Simulation summary

Ir7Sn [Fm-3m] / PBEsol / N(E) within ~0.2 eV of EF 0.798 states/eV per atom
monoclinic Si2BGe [C2/m], at the lattice parameters of Si2CGe / BLYP (remark: doubtful: a label or description may not fit the structure that was computed) / N(E) within ~0.2 eV of EF 0.474 states/eV per atom
orthorhombic PtPd2Al [Fmmm], uniaxial strain ∥ [100]: +2%, transverse dimensions constant / r2SCAN-L / N(E) within ~0.2 eV of EF 0.551 states/eV per atom
Pd [Fm-3m] / AM05 / N(E) within ~0.2 eV of EF 2.288 states/eV per atom / mean magnitude of the group velocity on the Fermi surface 2.864 10⁵ m/s
Pb2Zn3SeTe4 [I4mm] / r²SCAN / N(E) within ~0.2 eV of EF 0.274 states/eV per atom
In3Au2Sb5 [C2/m] / TM / N(E) within ~0.2 eV of EF 0.506 states/eV per atom
trigonal CuZnSi2O6 [P3m1] / LDA / N(E) within ~0.2 eV of EF 0.175 states/eV per atom / spin polarization near the Fermi level -87.92 % / highest spin moment of any atom 0.610 μB
orthorhombic Au2Ag6P [Immm] / r2SCAN+SOC / N(E) within ~0.2 eV of EF 0.291 states/eV per atom
cubic TaCoNiGa [F-43m], at the lattice parameters of TaCoNiAl / v2-sregTM / N(E) within ~0.2 eV of EF 0.757 states/eV per atom / mean magnitude of the group velocity on the Fermi surface 2.664 10⁵ m/s / spin polarization near the Fermi level -55.60 % / highest spin moment of any atom 0.933 μB
MgAu2Ga [Fm-3m] / HSE06 / N(E) within ~0.2 eV of EF 0.232 states/eV per atom / mean magnitude of the group velocity on the Fermi surface 13.68 10⁵ m/s / G_VRH 14.04 GPa / isotropic Young's modulus in the Voigt–Reuss–Hill (VRH) scheme 40.15 GPa / elastic tensor component C11 98.94 GPa / elastic tensor component C12 93.49 GPa
monoclinic Mn2CoS2O4 [Cm] / PBEsol+SOC / N(E) within ~0.2 eV of EF 0.377 states/eV per atom / highest spin moment of any atom 2.786 μB / magnitude of the largest atomic orbital magnetic moment 0.024 μB
hexagonal Zr2AlO [P63/mmc] / LDA / N(E) within ~0.2 eV of EF 0.662 states/eV per atom
tetragonal NiAu3In [I4mm], pressure: 5 GPa / vdW-DF3-opt1 / N(E) within ~0.2 eV of EF 0.510 states/eV per atom
cubic ScPtAgAl [F-43m] / HSE06 / N(E) within ~0.2 eV of EF 0.379 states/eV per atom / mean magnitude of the group velocity on the Fermi surface 7.100 10⁵ m/s / G_VRH 30.86 GPa / isotropic Young's modulus in the Voigt–Reuss–Hill (VRH) scheme 85.98 GPa / elastic tensor component C11 164.1 GPa / elastic tensor component C12 118.8 GPa
trigonal In2Si7 [P-31m] / PBEsol / N(E) within ~0.2 eV of EF 0.394 states/eV per atom
trigonal SrMgAg2In2 [P-3m1], +1% (0001) biaxial strain / BLYP / N(E) within ~0.2 eV of EF 0.436 states/eV per atom
tetragonal Mn2FeCoC4 [I-4], uniaxial strain ∥ [001]: -3.6%, transverse dimensions constant / HSE06 / N(E) within ~0.2 eV of EF 0.256 states/eV per atom / spin polarization near the Fermi level 12.68 % / highest spin moment of any atom 2.659 μB
cubic WCo7 [Fm-3m], (001) plane strained biaxially by +2%, remaining dimensions unchanged / HSE06 / N(E) within ~0.2 eV of EF 0.451 states/eV per atom / spin polarization near the Fermi level 59.46 % / highest spin moment of any atom 1.914 μB
cubic TiRh7 [Fm-3m], (110) plane strained biaxially by +2%, remaining dimensions unchanged / PBEsol (remark: doubtful: the k-mesh, or the interpolation on it, may be too coarse) / N(E) within ~0.2 eV of EF 0.930 states/eV per atom
trigonal RuCoAg2Al6 [P3m1], -1.2% (10-10) biaxial strain / HSEsol+SOC / N(E) within ~0.2 eV of EF 0.270 states/eV per atom / strain-induced change in total energy 3.742 meV atom⁻¹ / mean in-plane stress σ∥ (positive = tensile) -3.227 GPa
cubic Mo3Ag [Pm-3n] / LDA / N(E) within ~0.2 eV of EF 0.810 states/eV per atom
LaV2Si2C [P4/mmm] / PBEsol / N(E) within ~0.2 eV of EF 0.607 states/eV per atom
orthorhombic Sr2Ga2Bi [Cmmm], at the lattice parameters of Sr2Sn2Bi / r²SCAN / N(E) within ~0.2 eV of EF 0.570 states/eV per atom
1T-TiTe2, ε_[11-20] = +0.5%, uniaxial / TASK / N(E) within ~0.2 eV of EF 0.356 states/eV per atom / mean magnitude of the group velocity on the Fermi surface 3.909 10⁵ m/s